According to r²SCAN+rVV10 on rescaled rev-vdW-DF2 geometries, a single Ga-for-Co substitution 1.9 Å under the mixed Co–Si termination of CoSi₂(110) (remark: the same calculation in rev-vdW-DF2 missed its lab check on pure metals; metastable, as a structure with a displaced host atom lies lower) has a substitution energy of Ga for Co (Ga referenced to gas-phase GaH₃ minus 3/2 H₂, Co to ferromagnetic bulk Co) of 0.52 eV and an E_seg (vs. equivalent site 3.8 Å deep, negative when this site is preferred) of -0.15 eV.
At the RPBE on r²SCAN geometries level, Y on Ru's site in amorphous Ru37Ta37N26 (mean over sites) (remark: not checked against measurements; a learned potential made the glass; only 2 sites gave a value) shows a substitutional defect formation energy (bulk Y and bulk Ru reservoirs) of 0.60 eV.
According to PBEsol on r²SCAN geometries, Pd on Ti's site in amorphous Ti38B25N37 (mean over sites) (remark: not checked against measurements; a learned potential made the glass) has a substitutional defect formation energy (bulk Pd and bulk Ti reservoirs) of 2.95 eV.
At the BEEF-vdW on rescaled rev-vdW-DF2 geometries level, Ag-doped Ru(101̄1) (one substitutional dopant, site 0.3 Å below the surface) (remark: the same calculation in rev-vdW-DF2 missed its lab check on pure metals) shows a substitution energy of Ag for Ru relative to bulk Ag and bulk Ru of 0.32 eV and an E_seg (vs. equivalent site 4.4 Å deep, negative when this site is preferred) of -1.54 eV.
According to r²SCAN+rVV10 on rescaled rev-vdW-DF2 geometries, substitutional Nb at a lattice site 2.0 Å below the ferromagnetic Ni(111) surface (remark: the same calculation in rev-vdW-DF2 missed its lab check on pure metals) has a formation energy of substitutional Nb on the Ni site, referenced to solid Nb and ferromagnetic solid Ni of -0.50 eV and an E_seg (vs. equivalent site 4.0 Å deep, negative when this site is preferred) of -0.20 eV.
According to r²SCAN+rVV10 on rescaled rev-vdW-DF2 geometries, the Ta_Al defect in the topmost plane of the Al-terminated (100) surface of NiAl (remark: the same calculation in rev-vdW-DF2 missed its lab check on pure metals; the clean slab may be magnetic) has a substitution energy of Ta for Al relative to bulk Ta and bulk Al of 1.65 eV.
According to DFT (r2SCAN), V at an Ta site in a-Ta₄₀W₃₅Si₂₅ (averaged over sites) (remark: not checked against measurements; a learned potential made the glass; only 2 sites gave a value) has a substitutional defect formation energy (bulk V and bulk Ta reservoirs) of 0.01 eV.
At the r²SCAN+rVV10 on rescaled rev-vdW-DF2 geometries level, a single tin atom in place of Si in the top plane of the Mo/Si-terminated tetragonal MoSi₂ (110) surface (optimized geometry has Sn off its nominal site) (remark: the same calculation in rev-vdW-DF2 missed its lab check on pure metals) shows a formation energy of substitutional Sn on the Si site (relative to bulk solid α-Sn and Si) of 0.25 eV and an E_seg (vs. equivalent site 4.5 Å deep, negative when this site is preferred) of -1.84 eV.